According to r²SCAN+rVV10, Cs2Cu2ZrTe4 (space group C222) has a mean atomic volume of 33.1 Å³/atom.

At the r²SCAN+rVV10 shifted to the HSE06 gap level, Ba2SeBr2 (space group R-3m) shows a refractive index n (λ → ∞) of 1.91, a high-frequency dielectric constant ε∞ of 3.63, an index of refraction at 589 nm of 1.97, a static electronic birefringence of 0.048, a double refraction for 589 nm light of 0.056 and an Abbe's number of 21.

According to r²SCAN+rVV10, C18H12Cl2N2O (space group P-1) has a formation enthalpy of -0.02 eV atom⁻¹.

According to DFT-r2SCAN, AcBeUN3 (space group P21/m) has a formation enthalpy of -1.41 eV atom⁻¹.

According to DFT-r2SCAN, Sr3Au4In2 (space group C2/m) has a formation enthalpy of -0.74 eV atom⁻¹.

At the DFT-r2SCAN level, ScMgZrIn (space group Pmmm) shows a 3d-projected electron count per Sc site in the occupied bands of 1.9, a Sc 3d-band center vs. EF (occupied states) of -1.37 eV, a 4d-projected electron count per Zr site in the occupied bands of 3.3, a Zr 4d-band center vs. EF (occupied states) of -1.45 eV, a 5s-projected electron count per In site in the occupied bands of 1.3 and an In 5s-band center vs. EF (occupied states) of -6.02 eV.

At the DFT-r2SCAN level, Mg3Rh2CuIn3 (space group P-62m) shows an absorption cross section per particle volume (C_abs/V) for a small sphere immersed in water, 400 to 700 nm of 20 μm²/μm³ and an absorption cross section per particle volume (C_abs/V) for a small sphere immersed in water, 700 to 1350 nm of 3.4 μm²/μm³.

At the DFT-r2SCAN level, BaIn3Ge2 (space group C2/m) shows an unscreened intraband plasma energy of 2.85 eV, a minimum unscreened plasma energy over polarizations of 2.51 eV, an energy of the lowest-lying plasmon of 11.38 eV, an opaque-surface solar absorptance α_sol of 40 %, a daylight transmittance of a 10 nm film of 15 % and a width of the hyperbolic region of 0.00 eV.